Computed values

* LiSr2Zn2GaN4 (P2_1/m, no. 11): r2SCAN E_form -0.59 eV atom⁻¹
* Zn3GeTe5 (P1): r2SCAN+rVV10 E_form -0.34 eV atom⁻¹
* CaNb2Ga4 (I4/mmm): r2SCAN E_form -0.41 eV atom⁻¹
* ordered Ga0.5Al0.5Sb (I-42d, no. 122): HSE06+D3 E_form -0.18 eV atom⁻¹
* SrLaSnSbO7 (Imma, no. 74): r2SCAN E_form -2.59 eV atom⁻¹
* tetragonal AgInSe2: r2SCANh E_form -0.58 eV atom⁻¹ [lab value: formation enthalpy -241.8 kJ/mol]
* HfInB (P-3m1, no. 164): r2SCAN E_form -0.59 eV atom⁻¹
* ZnF2 (Fm-3m, no. 225): r2SCAN E_form -2.46 eV atom⁻¹ [lab value: ZnF2 (P42/mnm): formation enthalpy -764.4 kJ/mol, or -2.641 eV/atom (298 K, fluorine bomb calorimetry)]